Calculated properties

* RuO(chd) adsorbed on Ru(10-15) precovered with 11.8 O per nm², 1.35 nm² cell, chd: 1,3-cyclohexadiene: optB88-vdW//rev-vdW-DF2 (remark: the same calculation in rev-vdW-DF2 missed its lab check on clean surfaces; the layer rearranges into a higher form than its reference, and a lower one may exist; an adsorbed state may be short-lived; the search may have missed a lower arrangement of the layer) formation energy referenced to solid Ru and gas-phase CH4, H2O and H2 6.67 eV
* InGaZnO4 in a low-density amorphous state at 4.75 g/cm³, Ga atom (neighbours O at 1.86, 1.89 and 1.90 Å; H at 1.57 Å; nearest metal In at 3.00 Å; 1.57 Å from the defect) at an O vacancy holding one H (charge -1; as H on metal; the missing O was bonded to 2 In, 1 Ga and 1 Zn; nearest metals In at 1.7 Å, Ga at 2.0 Å, In at 2.4 Å, Zn at 2.7 Å and Zn at 3.4 Å): LAK on r2SCAN geometries (remark: such values missed their lab check; a learned potential made the glass; it may ionize in a larger cell; metals trap two of the electrons, and in HSE06 such forms are almost never as stable as charge +1) ⁷¹Ga quadrupolar coupling constant C_Q -16.1 MHz, quadrupolar asymmetry parameter η_Q 0.58